We ran SevenNet-0 (machine-learned potential) on Fe substituting for Hf in Hf2Si in I4/mcm (1 in 16) and found that its substitution energy is 2.0 eV.
When Te replacing Se (site 3 of 4) in 4H-NbSe2 in P-6m2 (1 in 24) is calculated with r2SCAN-L (remark: doubtful: it includes the strain energy of another functional's geometry), the substitution energy is 0.7 eV.
When Ti replacing W in 2H-WTe2 (12.5% Ti) is calculated with r2SCAN+rVV10, the lattice constant a is 3.562 Å, the lattice constant c is 14.14 Å, the mean distance from the doped site to its 6 nearest neighbours is 2.758 Å and the change in volume per atom is 0.796 %.
We ran hybrid DFT (HSE06) on SrPdIn4 in Cmcm and found that its calculated band gap is 0.0 eV.
When HfAuAg in P4/nmm is calculated with DFT (r2SCAN), the formation energy is -0.3 eV/atom.
We ran GAM on Pt2NiCu3(110) surface in C2/m (10.1 Å film) (remark: doubtful: it includes the strain energy of another functional's geometry) and found that its surface energy is 1.9 J/m2.
We ran DFT (r2SCAN) on CaO(10-10) surface in P63/mmc (10.3 Å film) and found that its ionization energy is 4.1 eV.
When NpSi2 in C2/c is calculated with DFT (PBEsol), the lattice constant a is 5.486 Å, the lattice constant b is 5.480 Å and the lattice constant c is 7.523 Å.
We ran DFT (r2SCAN) on a neutral Ta-on-Zr antisite (site 2 of 2) in Zr3Ta5C8 in C2/m (48-atom cell) and found that its density of states within about 0.4 eV of the Fermi level is 0.268 states/eV per atom.
We ran rVV10 on Mg replacing Si in orthorhombic SiSe2 (1 in 12) (remark: doubtful) and found that its net spin moment of the cell is 0.452 μB and its largest spin moment on one atom is 0.079 μB.
We ran r2SCAN+D3(BJ)-ATM on Mg2ZnN2(110) surface in I4/mmm (8.8 Å film) and found that its surface energy is 0.9 J/m2.
We ran DFT (PBEsol) on Ga replacing Si (site 3 of 4) in Pt3Ni3Ge2Si4 in Pmm2 (1 in 16) and found that its substitution energy is -0.2 eV.
We ran DFT (LDA) on Ba3Nb4O12 in Im-3m (remark: doubtful: the k-mesh, or the interpolation on it, may be too coarse) and found that its density of states within about 0.4 eV of the Fermi level is 0.171 states/eV per atom.
When a neutral Mo-on-S antisite (next to 1 Re and 2 Ta) in a sheet of TaMoReS6 (27-atom cell) is calculated with HSEsol, the calculated widest gap near the Fermi level is 1.317 eV, the calculated gap between filled and empty levels is 1.317 eV, the net spin moment of the cell is 1.965 μB and the largest spin moment on one atom is 1.912 μB.
We ran DFT (LDA) on PtAsN in P213 and found that its mean electron effective mass is 0.34 m_e.
We ran DFT (PBEsol) on Mn replacing Si in tetragonal SiS2 (1 in 8) and found that its substitution energy is 1.8 eV.
When CrFeSb4(110) surface in P2/m (11.1 Å film) is calculated with PBEsol+DMFT, the largest lasting moment of a d shell in the paramagnet is 4.008 μB and the largest instantaneous moment of a d shell is 4.137 μB.
When ordered InSe0.5S0.5 in Pmn21 is calculated with r2SCAN+D3(BJ)-ATM+SOC, the volume is 28 Å³/atom.
When As replacing Sb (site 3 of 3) in ordered In0.6Ga0.4Sb in F222 (1 in 15) is calculated with DFT (PBEsol), the calculated gap between filled and empty levels is 0.000 eV.
We ran hybrid DFT (HSE06) on Sr2Bi3 in Immm (remark: doubtful: it includes the strain energy of another functional's geometry) and found that its formation energy is -0.8 eV/atom.
When ordered Li2Zr0.5Ti0.5O3 in C2 is calculated with DFT (r2SCAN), the energy of mixing from Li2TiO3 and Li2ZrO3 in the C2/c structure is 5.788 meV/atom.
We ran DFT (PBEsol) on Ta3Mo5(100) surface in I4mm (11.2 Å film) and found that its calculated band gap is 0.0 eV.
When Lu2CAt2 in P-3m1 is calculated with r2SCAN+D3(BJ), the formation energy is -1.1 eV/atom.
We ran hybrid DFT (HSE06) on Nb replacing Zr in ZrPdAg in P4/nmm (1 in 8) and found that its density of states within about 0.4 eV of the Fermi level is 0.375 states/eV per atom.
When VMn2Co in Fm-3m is calculated with DFT (PBEsol) (remark: doubtful), the elastic Debye temperature is 514.5 K.
We ran DFT (PBEsol) on GaAl5 in P-6m2 and found that its formation energy is 0.0 eV/atom.
We ran hybrid DFT (HSE06) on the neutral H interstitial in Ga5AlAs2Sb4 in Cm (36-atom cell, from the pure elements) (remark: doubtful: it includes the strain energy of another functional's geometry) and found that its formation energy is 1.6 eV.
We ran DFT (PBEsol) on BaAg2Bi2(100) surface in P4/nmm (4.9 Å film) and found that its work function is 3.4 eV.
When HfCuSi2(100) surface in P4/nmm (9.1 Å film) is calculated with DFT (PBEsol), the density of states within about 0.2 eV of the Fermi level is 0.506 states/eV per atom.
We ran optB88-vdW on Br substituting for B in Co20Al3B6 in Fm-3m (1 in 6) (remark: doubtful: it includes the strain energy of another functional's geometry) and found that its substitution energy is 4.4 eV.
We ran mBEEF on Bi replacing Ta in TiTaSn4 in I4/mcm (1 in 4) (remark: doubtful: it includes the strain energy of another functional's geometry) and found that its substitution energy is 1.4 eV.
We ran optB88-vdW on Y2MnGa3(10-10) surface in P63/mmc (14.3 Å film) (remark: doubtful: it includes the strain energy of another functional's geometry) and found that its surface energy is 1.3 J/m2.